DFT results

Task: estimate the PBEsol result for a neutral Ge vacancy (next to 1 C) in Sn2Ge3C in Cm (30-atom cell, from the pure elements).
Answer: formation energy 0.3 eV

Task: estimate the HSE06 result for Bi substituting for Hf in RaSrHfSnO6 in F-43m (1 in 4).
Answer: computed width of the largest electronic gap close to E_F 2.794 eV, computed energy separation between the highest filled and lowest empty states 0.594 eV, net magnetic moment of the simulation cell (spin only) 0.999 Bohr magnetons and maximum site-projected spin moment 0.242 Bohr magnetons

Task: estimate the PBEsol result for a (010)-oriented CaH2PbO2Br2 surface in Cm, No. 8 (film thickness 9.7 Å) (remark: doubtful: the cell isn't fully relaxed).
Answer: ionization potential (IP) 5.7 eV

Q: What does vdW-DF-C09 give for a neutral Sb vacancy in Rh4Sn3Sb in Pm (32-atom cell)?
A: The mean density of states in a window of roughly ±0.4 eV centred on E_F is 0.471 states/eV per atom.

Q: What does r2SCAN+D3(BJ) give for a two-dimensional (2D) nanosheet of Bi2Sb4S3Te6 in Cm, No. 8 (1-layer)?
A: The cleavage energy E_cl is 0.3 J/m².

Q: What does r2SCAN+D3(BJ) give for Zn on the In site in SnInAu in F-43m, No. 216 (1/8 substitution)?
A: The ΔE_sub is 0.1 eV.

Task: estimate the AM05 result for a (001)-oriented V2TaN surface in C2/m, No. 12 (film thickness 8.4 Å).
Answer: net magnetic moment μ 0.3 μ_B/atom

Q: What does PBEsol give for the neutral Se vacancy (next to 2 Cr and 1 Nb) in a sheet of Cr2NbSe6 (supercell of 27 atoms) (remark: doubtful: the result may have an error that comes from the set-up or the analysis)?
A: The E_vac − E_F is 5.1 eV.

Q: What does HSE06 give for TiTaNb3 in C2/m (remark: doubtful: it includes the strain energy of another functional's geometry)?
A: The ΔE_f is 0.0 eV/atom.

Q: What does PBEsol give for NiTiSi2 in P4/nmm, No. 129?
A: The ΔE_f is -0.7 eV/atom.

Task: estimate the PBEsol result for a (110)-oriented Ni3Sc2Y surface in P4/mmm, No. 123 (film thickness 6.8 Å).
Answer: E_vac − E_F 3.5 eV

Q: What does MACE-MPA-0 (machine-learned potential) give for Cu4ZnCoPb2Se8 in Amm2?
A: The ΔE_f is -0.3 eV/atom.